MgIr2Ga2 (P4/mbm), at 6 GPa | LDA | mean density of states in a window of roughly ±0.2 eV centred on E<sub>F</sub> 0.236 states/eV per atom
Cu<sub>4</sub>AgAl<sub>5</sub> (P4/mmm), +2.4% [110] uniaxial strain | PBEsol | mean density of states in a window of roughly ±0.2 eV centred on E<sub>F</sub> 0.312 states/eV per atom
FeRh<sub>4</sub>ZnCd<sub>2</sub> (P4/mmm), using the FeRh<sub>4</sub>ZnIn<sub>2</sub> cell parameters | rVV10 | mean density of states in a window of roughly ±0.2 eV centred on E<sub>F</sub> 0.749 states/eV per atom | spin polarisation near the Fermi level 1.30 % | maximum local spin moment 3.265 μB | MAE per atom (> 0 for easy axis) -0.036 meV per atom | volumetric magnetocrystalline anisotropy K<sub>mc</sub> (positive for easy axis, negative for easy plane) -0.373 MJ/m³ | orbital part of the moment on the most strongly magnetic element 0.097 μB
Heusler Co2MnGa (Fm-3m) | r²SCAN+SOC | mean density of states in a window of roughly ±0.2 eV centred on E<sub>F</sub> 0.646 states/eV per atom | maximum local spin moment 3.013 μB | maximum absolute m<sub>orb</sub> over all atomic sites 0.012 μB; vs measured: ordered moment 3 μB (L21, for Mn)
MAX-phase V<sub>2</sub>GaC, -1% (0001) biaxial strain | PBEsol | mean density of states in a window of roughly ±0.2 eV centred on E<sub>F</sub> 0.559 states/eV per atom | energy relative to the unstrained structure 2.498 meV per atom | mean in-plane stress (negative in compression) -3.514 GPa
Hf<sub>4</sub>ZnGaN<sub>2</sub> (P-6m2) | WC | mean density of states in a window of roughly ±0.2 eV centred on E<sub>F</sub> 0.308 states/eV per atom
ZrTi<sub>2</sub>C<sub>3</sub> (Immm), sheared by +2.4% between the [100] and [001] axes | r2SCAN | mean density of states in a window of roughly ±0.2 eV centred on E<sub>F</sub> 0.133 states/eV per atom | energy relative to the unstrained structure 3.724 meV per atom | shearing stress 4.469 GPa
Co<sub>2</sub>Ni<sub>2</sub>GeSi (P4mm), using the Pt<sub>2</sub>Ni<sub>2</sub>GeSi cell parameters | LDA | mean density of states in a window of roughly ±0.2 eV centred on E<sub>F</sub> 1.424 states/eV per atom | spin polarisation near the Fermi level -65.00 % | maximum local spin moment 0.695 μB